First-principles data

Within r2SCAN, SnCdPAs [I2₁2₁2₁] ((100)-plane biaxial strain: -1%) is found to have a strain energy per atom of 1.332 meV per atom and a mean in-plane stress (negative in compression) of -0.806 GPa.
zinc-blende ZnS [F4̄3m] (under uniaxial strain of -2% in the [001] direction) was studied in SCAN+rVV10, where its strain energy per atom equals 1.502 meV per atom and its uniaxial stress (+ tensile, − compressive) equals -1.018 GPa.
Within PET-OMAD-S (machine-learned potential), RuNi₃Nb₈ [C2/m] ((001)-plane biaxial strain: -1%) is found to have a strain energy per atom of 1.918 meV per atom and a mean in-plane stress (negative in compression) of -2.052 GPa.
Within Stillinger-Weber (force field), ordered Hg₀.₄Zn₀.₆Se₀.₈Te₀.₂ [R3m] ((0001)-plane biaxial strain: +1%, cell clamped out of plane) is found to have a strain energy per atom of 2.405 meV per atom and a mean in-plane stress (negative in compression) of 1.455 GPa.
NaKInGaF6 [F-43m] (+4.5% shear strain between [001] and [110]) was studied in r2SCAN+D3(BJ)-ATM, where its strain energy per atom equals 1.348 meV per atom and its stress in shear equals 0.712 GPa.
HgTe [F4̄3m] ((001)-plane biaxial strain: +1.2%) was studied in Stillinger-Weber (force field), where its strain energy per atom equals 1.430 meV per atom and its mean in-plane stress (negative in compression) equals 0.562 GPa.
Cu2ZnSiS2Te2 [C2] (+1.5% biaxial strain in the (001) plane, other dimensions held) was studied in r2SCAN, where its strain energy per atom equals 4.726 meV per atom and its mean in-plane stress (negative in compression) equals 2.228 GPa.
galena (PbS) ((111)-plane biaxial strain: +2%, cell clamped out of plane) was studied in PBEsol, where its strain energy per atom equals 8.214 meV per atom and its mean in-plane stress (negative in compression) equals 2.456 GPa.
cinnabar-type HgSe ((112̄0)-plane biaxial strain: +1.5%) was studied in PBEsol+D3(BJ), where its strain energy per atom equals 2.281 meV per atom and its mean in-plane stress (negative in compression) equals 1.136 GPa.
ordered Sc₀.₅Al₀.₅N [P3m1] ((112̄0)-plane biaxial strain: +1%) was studied in PET-MAD-S 1.6 (machine-learned potential), where its strain energy per atom equals 2.173 meV per atom and its mean in-plane stress (negative in compression) equals 2.785 GPa.
Within PET-OMat-S (machine-learned potential), NbCo2Zn [Fm-3m] (+1.2% biaxial strain in the (001) plane) is found to have a strain energy per atom of 1.925 meV per atom and a mean in-plane stress (negative in compression) of 1.953 GPa.
Sn2PtS4Se2 [C2/m] (-0.5% biaxial strain in the (100) plane) was studied in rev-vdW-DF2, where its strain energy per atom equals 0.248 meV per atom and its mean in-plane stress (negative in compression) equals -0.345 GPa.
Within PET-OMAD-S (machine-learned potential), VLiTe₂ [P6₃/mmc] ((0001)-plane biaxial strain: +2%, cell clamped out of plane) is found to have a strain energy per atom of 7.174 meV per atom and a mean in-plane stress (negative in compression) of 2.662 GPa.
ordered Ga₀.₅Al₀.₅P [P3m1] (under uniaxial strain of +2% in the [112̄0] direction) was studied in MACE-MPA-0 (machine-learned potential), where its strain energy per atom equals 2.898 meV per atom and its uniaxial stress (+ tensile, − compressive) equals 2.199 GPa.
Within PBEsol, SnCdP₂ chalcopyrite ([001], [100] shear strain component = +4.5%) is found to have a strain energy per atom of 6.494 meV per atom and a stress in shear of 1.846 GPa.
Mo2Ru3Ni [P3m1] (+1.5% shear strain between [11-20] and [1-100]) was studied in PET-OMat-S (machine-learned potential), where its strain energy per atom equals 0.768 meV per atom and its stress in shear equals 1.188 GPa.
LiCu3 [Pm-3m] (+3.6% shear strain between [110] and [001]) was studied in SevenNet-0 (machine-learned potential), where its strain energy per atom equals 2.922 meV per atom and its stress in shear equals 2.178 GPa.
ferroelectric LiNbO3 [R3c] (+1% biaxial strain in the (0001) plane, other dimensions held) was studied in r2SCAN, where its strain energy per atom equals 1.720 meV per atom and its mean in-plane stress (negative in compression) equals 2.525 GPa.
Within r2SCAN, CaLi₂Na₂P₂ [R3̄m] (uniaxially strained by -2.4% along [11̄00], zero transverse strain) is found to have a strain energy per atom of 3.527 meV per atom and a uniaxial stress (+ tensile, − compressive) of -2.492 GPa.
ordered Cd₀.₄Hg₀.₄Zn₀.₂Se [R3m] ((101̄0)-plane biaxial strain: +2.4%) was studied in PBEsol, where its strain energy per atom equals 7.034 meV per atom and its mean in-plane stress (negative in compression) equals 1.738 GPa.
KAlSeTe [I212121] (+2.4% uniaxial strain along [010]) was studied in PBEsol+D3(BJ) (remark: doubtful: it relaxed to a cell whose proportions differ from the given one's by over 8%), where its strain energy per atom equals 2.271 meV per atom and its uniaxial stress (+ tensile, − compressive) equals 1.063 GPa.
Within EAM (force field), PtPdW [Cmcm] ((100)-plane biaxial strain: +2.4%) is found to have a strain energy per atom of 15.68 meV per atom and a mean in-plane stress (negative in compression) of 6.379 GPa.
1T-HfSe2 [P-3m1] (-0.8% uniaxial strain along [1-100]) was studied in LDA, where its strain energy per atom equals 0.736 meV per atom and its uniaxial stress (+ tensile, − compressive) equals -0.946 GPa.
L21 GaCo₂Hf (under uniaxial strain of -3% in the [111] direction) was studied in HSE06 (remark: doubtful), where its strain energy per atom equals 10.13 meV per atom and its uniaxial stress (+ tensile, − compressive) equals -7.400 GPa.
Within PBEsol, MgNaBN₂ [I4̄m2] (under uniaxial strain of -2.25% in the [001] direction) is found to have a strain energy per atom of 1.634 meV per atom and a uniaxial stress (+ tensile, − compressive) of -1.518 GPa.
SeTe₂ [P1] ((001)-plane biaxial strain: -0.5%) was studied in LDA, where its strain energy per atom equals 0.576 meV per atom and its mean in-plane stress (negative in compression) equals -0.651 GPa.
double perovskite WCa₃O₆ ((100)-plane biaxial strain: +2.4%, cell clamped out of plane) was studied in PET-OMat-S (machine-learned potential), where its strain energy per atom equals 12.69 meV per atom and its mean in-plane stress (negative in compression) equals 5.978 GPa.
InB₄NAs₄ [R3m] ((101̄0)-plane biaxial strain: +2.4%) was studied in MACE-MPA-0 (machine-learned potential), where its strain energy per atom equals 11.23 meV per atom and its mean in-plane stress (negative in compression) equals 5.033 GPa.
Within MACE-MPA-0 (machine-learned potential), ordered Mg₀.₇₅Zn₀.₂₅O [Pm3̄m] (under uniaxial strain of -1.5% in the [111] direction) is found to have a strain energy per atom of 1.970 meV per atom and a uniaxial stress (+ tensile, − compressive) of -4.272 GPa.
Mg4ZnS2Se3 [Imm2] (+1.5% biaxial strain in the (001) plane) was studied in PBEsol, where its strain energy per atom equals 1.573 meV per atom and its mean in-plane stress (negative in compression) equals 0.690 GPa.
wurtzite CdSe ((101̄0)-plane biaxial strain: +2%, cell clamped out of plane) was studied in Stillinger-Weber (force field), where its strain energy per atom equals 8.599 meV per atom and its mean in-plane stress (negative in compression) equals 2.417 GPa.
Within PET-OMAD-S (machine-learned potential), ZnRhMg [Amm2] ((100)-plane biaxial strain: +2%) is found to have a strain energy per atom of 7.746 meV per atom and a mean in-plane stress (negative in compression) of 4.121 GPa.